First-principles data

Task: estimate the GGA-PBEsol result for HfGe (space group P6_3/mmc) (remark: doubtful).
Answer: ab-plane unscreened plasma frequency 2.408 eV

Q: What does r²SCAN give for Ti3N2 (space group R3m) (lattice fixed to that of Hf3N2) (remark: doubtful: two programs disagree under PBEsol)?
A: The ab-plane unscreened plasma frequency is 2.344 eV, the intraband plasma energy for polarisation parallel to the c axis is 2.344 eV, the in-plane ρ_0 × λ (⊥ c) is 20.51 10⁻¹⁶ Ω m² and the ρλ product along [001] is 17.91 10⁻¹⁶ Ω m².

Q: What does r²SCAN give for Sc3Ir2Ga (space group P4/mmm) (remark: doubtful: two programs disagree under PBEsol)?
A: The ab-plane unscreened plasma frequency is 3.239 eV and the in-plane ρ_0 × λ (⊥ c) is 21.09 10⁻¹⁶ Ω m².

Task: estimate the BEEF-vdW result for BaAu (space group R-3m).
Answer: ab-plane unscreened plasma frequency 2.706 eV, bulk resistivity × MFP, directional mean 38.12 10⁻¹⁶ Ω m², in-plane ρ_0 × λ (⊥ c) 37.90 10⁻¹⁶ Ω m² and ρλ product along [001] 38.57 10⁻¹⁶ Ω m²

Task: estimate the GGA-PBEsol result for MgTiCu2 (space group P4/mmm).
Answer: ab-plane unscreened plasma frequency 4.561 eV, intraband plasma energy for polarisation parallel to the c axis 4.860 eV, bulk resistivity × MFP, directional mean 10.89 10⁻¹⁶ Ω m², in-plane ρ_0 × λ (⊥ c) 10.82 10⁻¹⁶ Ω m², ρλ product along [001] 11.03 10⁻¹⁶ Ω m² and Poisson's ratio (Voigt–Reuss–Hill average) 0.320

Q: What does GGA-PBEsol give for TiPtRhZn (space group I-4m2) (remark: doubtful)?
A: The ab-plane unscreened plasma frequency is 2.872 eV.

Q: What does GGA-PBEsol give for Zr4RhGe (space group I422) (remark: doubtful)?
A: The ab-plane unscreened plasma frequency is 1.772 eV.

Q: What does GGA-PBEsol give for ScTi (space group P-3m1) (superlattice, 2/2 stacking)?
A: The ab-plane unscreened plasma frequency is 3.107 eV, the intraband plasma energy for polarisation parallel to the c axis is 3.466 eV, the bulk resistivity × MFP, directional mean is 11.19 10⁻¹⁶ Ω m², the in-plane ρ_0 × λ (⊥ c) is 12.69 10⁻¹⁶ Ω m², the ρλ product along [001] is 9.040 10⁻¹⁶ Ω m² and the Poisson's ratio (Voigt–Reuss–Hill average) is 0.304.